First-principles data

When Se on S's site in Zn2SeS (P3m1) (in the growth that favours it most) is calculated with r2SCAN with HSE06 band edges, the charge-state 0 formation energy (E_F at the VB maximum) is -0.01 eV. We ran r2SCAN on the (11-1) surface of Cu2ZnSiTe3S (Cm) (ending in half a plane of Zn over S, from the bulk band edges) and found that its EA is 4.61 eV. We ran r2SCAN on an orthorhombic BaPd(001) slab (#63) (outermost layer BaPd, subsurface BaPd) and found that its half the trace of the surface stress tensor (tensile positive) is 0.6 N/m. When the (100) surface of Y2Al (Pnma) (ending in half a plane of Y over Y) is calculated with r2SCAN, the work function is 2.66 eV.